Computed values

AlTi2C (space group #194), bound Cl–vacancy pair, with the vacancy on the Al site,
functional: RPBE on rescaled r²SCAN geometries
remark: not checked against measurements
log10 of the vacancy concentration per host atom required to trap 50% of the Cl at 100 °C: -48.0
log10 of the vacancy concentration per host atom required to trap 50% of the Cl at 400 °C: -27.3
log10 of the vacancy concentration per host atom required to trap 50% of the Cl at 800 °C: -17.7

NbB2 (space group P6/mmm), Cl trapped at a vacancy of B
functional: r²SCAN+rVV10 on rescaled r²SCAN geometries
remark: not checked against measurements; the real crystal is probably full of vacancies, unlike this ideal one; the small cell strains the interstitial, raising its energy
log10 of the vacancy concentration per host atom required to trap 50% of the Cl at 100 °C: -46.7
log10 of the vacancy concentration per host atom required to trap 50% of the Cl at 400 °C: -26.3
log10 of the vacancy concentration per host atom required to trap 50% of the Cl at 800 °C: -16.8

molybdenum phosphide (MoP) (space group #187), bound Cl–vacancy pair, with the vacancy on the P site,
functional: RPBE on rescaled r²SCAN geometries
remark: not checked against measurements
log10 of the vacancy concentration per host atom required to trap 50% of the Cl at 100 °C: -81.0
log10 of the vacancy concentration per host atom required to trap 50% of the Cl at 400 °C: -45.2
log10 of the vacancy concentration per host atom required to trap 50% of the Cl at 800 °C: -28.6

niobium mononitride (NbN) (space group #187), bound Cl–vacancy pair, with the vacancy on the N site,
functional: r²SCAN+rVV10 on rescaled r²SCAN geometries
remark: not checked against measurements; the small cell strains the interstitial, raising its energy
log10 of the vacancy concentration per host atom required to trap 50% of the Cl at 100 °C: -113.6
log10 of the vacancy concentration per host atom required to trap 50% of the Cl at 400 °C: -62.8
log10 of the vacancy concentration per host atom required to trap 50% of the Cl at 800 °C: -39.2